Calculated properties

[HSE06] O dangling bond (backed by one Ge) with added H near the interface of GeO2 on Ge(110), 1.6 Å into the a-GeO2 from interface 1 (remark: one site in one model; shallow levels aren't counted; a lower structure may be missing): stable defect charge state q from VBM to CBM of Ge = 0.00 e